Calculated properties

MS-B86bl predicts that Sc4Ni4Ga3Si (P2/m, #10) (remark: doubtful: it includes the strain energy of another functional's geometry) has an energy of mixing from ScNiGa and ScNiSi in the Imma structure of 1.990 meV/atom.

r2SCAN+rVV10 predicts that Sc2Ni2GaSi (C2/m, #12) (remark: doubtful: it includes the strain energy of another functional's geometry) has an energy of mixing from ScNiGa and ScNiSi in the Imma structure of 8.773 meV/atom.

AM05 predicts that Sc4Ni4GaSi3 (P2/m, #10) (remark: doubtful: it includes the strain energy of another functional's geometry) has an energy of mixing from ScNiGa and ScNiSi in the Imma structure of 3.999 meV/atom.